Simulation summary

Formula	Space group	System	Theory	Remark	Result
aqueous species Ca(HSO$_{4}$)(H$_{2}$O)$_{7}$⁺	-	square antiprismatic, singlet, ligand bound by 1 sulfuryl O, protonated at sulfuryl O; ligand, in any protonation state: sulfate	ωB97M-V/SMD//B3LYP-D4 with 12 explicit outer waters	-	intrinsic atomic orbital charge summed over the explicit outer waters 0.40 e
a-InGaO (In:Ga = 1:5)	-	Ga atom (bonded to 5 O; 2.21 Å from the defect) at an O vacancy (charge 0; the missing O was bonded to 3 Ga; nearest metals Ga at 1.4 Å, Ga at 1.8 Å, Ga at 2.2 Å, Ga at 3.4 Å and Ga at 3.4 Å)	LAK on r2SCAN geometries	such values missed their lab check; a learned potential made the glass	⁷¹Ga NMR quadrupolar coupling parameter C_Q -25.6 MHz
first intermediate in the aqueous cleavage of the Ge-Ge bond of Ge(GeH3)(OH)2-GeH3 (a cluster model of germanium) by F⁻	-	no further explicit waters, etchant at 1 mol/L, associative path; at this point: adduct	ωB97M-V/SMD//B3LYP-D4	-	Wiberg index of the scissile Ge–Ge bond to the leaving group 0.91; IAO charge on the central Ge atom 0.99 e; IAO partial charge of the leaving germanium atom 0.21 e; Ge-F Wiberg bond order (new bond) 0.30
a-InGaO (In:Ga = 1:2)	-	H atom (neighbours Ga at 1.79 Å (which has 3 O), In at 1.94 Å (5 O); nearest O at 2.59 and 2.61 Å) at an O vacancy holding one H (charge -1; as H on metal; the missing O was bonded to 2 Ga; nearest metals Ga at 1.4 Å, Ga at 1.7 Å, Ga at 2.6 Å, In at 2.9 Å and In at 3.5 Å)	r2SCAN meta-GGA	such values missed their lab check, which had only other elements; a learned potential made the glass; metals trap two of the electrons, and in HSE06 such forms are almost never as stable as charge +1	NQCC C_Q for ²H 0.047 MHz; asymmetry parameter η of the electric field gradient tensor 0.45
monoclinic hafnium dioxide	#14	interstitial Cu paired with La on the Hf site, charge +2, atom: O with 1 Cu at 1.80 Å, 2 Hf at 2.18 to 2.25 Å and 1 La at 2.46 Å, 1.8 Å from the defect	r2SCAN ΔSCF	such values missed their lab check	initial-state contribution to the O 1s core-level shift relative to the same site in the perfect crystal 1.62 eV
rutile stannic oxide	-	Os on the Sn site, charge +1, spin 3/2, about D2h symmetry, nucleus: O with 1 Os at 1.98 Å and 2 Sn at 2.12 Å, 1.98 Å from the atom with the most spin, mean of 2 alike	r2SCAN on HSE06 geometries	-	e²qQ/h for ¹⁷O 6.12 MHz; Voronoi atomic spin population ρ 0.118 electrons
InGaZnO$_{4}$ (amorphous, low density, 5.24 g/cm³)	-	O atom (neighbours Ga at 1.80 Å (which has 4 O), Zn at 1.92 Å (4 O), Zn at 1.92 Å (4 O)), melt-quench model no. 8, without defects, 1 eV smearing, energy calibration from the experimental ZnO peak position	LAK with a full core hole on r2SCAN geometries	not checked against measurements; a learned potential made the glass	peak absorption cross section at the oxygen K edge (1st peak out of 4) 0.77 Mb; σ$_{abs}$ at O K-edge peak 2 of 4 0.93 Mb; σ$_{peak}$ (O K-edge XAS, peak 3 of 4) 0.72 Mb; peak absorption cross section σ$_{peak}$ at the oxygen K edge (4th peak out of 4) 0.51 Mb
amorphous In-Ga-Zn oxide (In:Ga:Zn = 1:3:6)	-	Zn atom (neighbours O at 1.90, 1.91, 1.92 and 2.33 Å; nearest metal Zn at 2.76 Å; 2.14 Å from the defect) at an O vacancy (charge +2; the missing O was bonded to 1 Ga and 3 Zn; nearest metals Zn at 2.0 Å, Zn at 2.1 Å, Zn at 2.1 Å, Ga at 2.5 Å and Zn at 3.2 Å)	HSE06 on r2SCAN geometries	such values missed their lab check; a learned potential made the glass	electric quadrupole interaction constant C_Q(⁶⁷Zn) 37.5 MHz; asymmetry parameter η of the electric field gradient tensor 0.24
zinc-blende gallium(III) arsenide	#216	Ga vacancy defect paired with Zn on the Ga site, overall spin moment 0 μB when the defect charge is -2, 1 μB when it is -3	HISS	the same atoms are lower as another defect; the spin is unsure; a lower electronic state was found; the pair isn't bound at some charges; such values missed their lab check	E(q = -2, R$_{eq}$ of q = -3) − E(q = -2, R$_{eq}$ of q = -2) 0.31 eV; E(q = -3, R$_{eq}$ of q = -2) − E(q = -3, R$_{eq}$ of q = -3) 1.10 eV
gaseous MnCp(CO)2(NCMe)⁻	-	doublet, in loosely held pieces, anion of: (acetonitrile)dicarbonyl(cyclopentadienyl)manganese	ωB97X-D3(BJ)	-	Hirshfeld atomic charge of Mn -0.03 e; Hirshfeld atomic spin population of manganese 1.28
cubic yttrium(III) oxide	-	Ni on the Y site, Y site, CN = 6 (O), d$_{avg}$ = 2.28 Å, M = 1 μB (q = +2), 0 μB (q = +1), metastable at q = +2	HISS	the same atoms are lower as another defect; such values missed their lab check	E(q = +2, R$_{eq}$ of q = +1) − E(q = +2, R$_{eq}$ of q = +2) 0.94 eV; S$_{HR}$ in charge state +2, from the geometry of charge state +1 26; accepting-mode phonon energy ħΩ for charge state +2, along the +2/+1 configuration coordinate 30 meV; E(q = +1, R$_{eq}$ of q = +2) − E(q = +1, R$_{eq}$ of q = +1) 1.26 eV; S$_{HR}$ in charge state +1, from the geometry of charge state +2 33; accepting-mode phonon energy ħΩ for charge state +1, along the +2/+1 configuration coordinate 33 meV
silicon-rich amorphous SiN:H network in which H makes up 13% of the atoms (Si$_{52}$N$_{56}$H$_{16}$ cell)	-	reaction Si-Si + H2 → Si-H + H-Si of one molecule with one Si-Si bond, at one 2.37 Å bond picked as typical, with the attacked Si bonded to 2 N and 2 Si, and the leaving Si to 1 H, 2 N and 1 Si at angles of 100°, 114° and 119° to the bond	r2SCAN+rVV10	this method missed its lab check on reaction energies; the glass is a bond-switching model	ΔG$_{rxn}$ (25 °C, each gas at 1 bar) 1.26 eV; ΔG$_{rxn}$ (400 °C, each gas at 1 bar) 1.77 eV; ΔG$_{rxn}$ (900 °C, each gas at 1 bar) 2.45 eV
amorphous Al$_{2}$O$_{3}$ with 7.2 F atoms/nm²	-	surface Al atom (bonded to F and 4 O, and to Cl of the adsorbate; 1.9 Å below the adsorbate-free surface's top heavy atom) beside intact adsorbed Cl2, surface concentration Γ = 0.90 nm⁻²	PBEsol ΔSCF on r2SCAN+rVV10 geometries	its lab check passed, but had no case like this; one small patch, and a learned potential made the glass; the surface is metastable, as it has a lower form; its calibration, in a metal, may not carry over	binding energy E$_{b}$ of the aluminum 2p3/2 level with respect to the vacuum level of the surface without adsorbates (calibrated to one measured line) 81.59 eV
reaction Rh(EtCp)(chd)* → Rh(cyclo[C(CHCH3)CHCHCHCH])(chd)* + H* on Rh(111) precovered with 7.6 O per nm²	-	1.57 nm² cell, chd: 1,3-cyclohexadiene	r2SCAN+rVV10//rev-vdW-DF2	the same calculation in rev-vdW-DF2 missed its lab check on clean surfaces' barriers; the layer has a lower arrangement that the search missed; the barrier may be too high, as the path starts above the reactants' lowest state; counts from the reactant's rearranged layer; the top may be too high, as its layer is in a higher form than the reactant's; the search may have missed a lower arrangement of the layer; any barrier to entering the layer is left out; the slab's lower magnetic state isn't used	apparent activation barrier, referenced to the gas-phase reactant -1.17 eV
Ga_W in a-Ni$_{55}$W$_{45}$	-	mean across local environments, one per site	RPBE on r2SCAN geometries	not checked against measurements; a learned potential made the glass; only 1 site gave a value	E$_{sub}$ with μ_Ga and μ_W set to the bulk elements -0.10 eV
the gas-phase dissociation SeMe(NEt2) → SeMe + NEt2	-	-	CCSD(T)//ωB97X-D3(BJ)	not checked against measurements	D_0 2.06 eV
[Zn(C$_{10}$H$_{13}$N$_{2}$O$_{8}$)]- in aqueous media	-	distorted octahedral, singlet, ligand bound by 2 amine N and 4 carboxyl O, protonated at carboxyl O; ligand, in any protonation state: ethylenediaminetetraacetate	B3LYP-D4/C-PCM with no outer waters	-	shortest distance from Zn to a coordinated carboxyl O atom 2.047 Å; longest bonded Zn–O(carboxy) distance 2.284 Å; shortest amine N–Zn bond 2.203 Å; longest Zn–N(amine) bond length 2.246 Å
cubic indium sesquioxide	-	W on the In site paired with Al on the In site, ground-state configuration in each charge state	DD-r2SCAN	not checked against measurements	Ω$_{rel}$ for q = +3 with E$_{F}$ at the valence-band maximum -10.0 Å³; ΔV$_{rel}$ (q = +3, E$_{F}$ = E$_{C}$) 7.1 Å³; lower bound over defect orientations of the formation energy change per unit tensile biaxial strain in the (001) plane, charge +3, Fermi level at VBM 98 meV/%; largest (most positive) strain derivative of the formation energy among defect orientations, (001) biaxial tension, charge state +3, Fermi level at the valence band maximum 124 meV/%; strain derivative of the defect formation energy for uniaxial stress along [110] (tensile strain positive), charge state +3, E$_{F}$ at the VBM, minimum over defect orientations 29 meV/%; formation energy change per unit tensile strain under [110] uniaxial stress, highest value over orientations, q = +3, E$_{F}$ at the valence band maximum 47 meV/%
C on O's site with added H near the interface of amorphous SiO2 on amorphous InGaZnO4	-	1.2 Å into the amorphous SiO2 from interface 1	r2SCAN meta-GGA	one site in one model; one charge is only metastable; the same calculation in HSE06 missed its lab check	ε(0/-1) − E$_{VBM}$, a-InGaZnO$_{4}$ 1.66 eV
first intermediate in the aqueous cleavage of the Si-N bond of Si(OSiH3)3-NHSiH3 (a cluster model of silicon oxynitride) by water (helped by NH3)	-	3 further explicit waters, etchant at 1 mol/L, associative path; at this point: adduct	ωB97M-V/SMD//B3LYP-D4	-	Wiberg bond order between the central Si and the leaving N 0.78; IAO charge on the central Si atom 1.81 e; IAO partial charge of the leaving nitrogen atom -1.17 e
Si–Cl bond-breaking reaction in water between HF and the Si(SiH$_{3}$)$_{3}$–Cl cluster model of halogen-etched Si	-	1 extra explicit H2O, etchant concentration 1 mol/L, stepwise via adduct	ωB97M-V/C-PCM//B3LYP-D4	this method missed its lab check	free energy of activation ΔG$_{act}$ (25 °C, max. rise from reactants or any prior minimum) 61.8 kJ/mol; decadic logarithm of the Eyring–Polanyi rate per bond in s⁻¹ at 25 °C with etchant at 1 mol dm⁻³ 2.0
reaction Co(iPr-amd)2(g) + 2 SiH3CH3(g) → CoSi2(s) + 2 HiPr-amd(g) + C2H4(g) + 3 H2(g)	-	HiPr-amd: N,N'-diisopropylacetamidine, iPr-amd: N,N'-diisopropylacetamidinate	r2SCAN+rVV10//rev-vdW-DF2	this method missed its lab check, putting depositions too far uphill	E$_{elec}$(products) − E$_{elec}$(reactants) -0.90 eV; thermodynamic driving force as ΔG of reaction at 200 °C, each gas at 1 bar -2.80 eV; thermodynamic driving force as ΔG of reaction at 300 °C, each gas at 1 bar -3.17 eV; thermodynamic driving force as ΔG of reaction at 400 °C, each gas at 1 bar -3.55 eV
ScHCl$_{2}$ + AlH$_{3}$ → ScH$_{2}$Cl + AlH$_{2}$Cl (gas-phase ligand exchange)	-	-	PW6B95-D3(BJ)//ωB97X-D3(BJ)	not checked against measurements	reaction enthalpy ΔH$_{r}$ (298 K) 65.9 kJ/mol
O-vacancy center plus extra H in the near-interface region of the Si$_{4}$O$_{5}$N$_{2}$/Si(001) structure	-	0.6 Å into the a-Si$_{4}$O$_{5}$N$_{2}$ from interface 1	HSE06 hybrid DFT	one site in one model; not checked against measurements	passivation reaction energy ΔE$_{r}$ (products minus reactants, H$_{2}$ molecules as the atom reservoir, E$_{F}$ at mid-gap of Si) -0.79 eV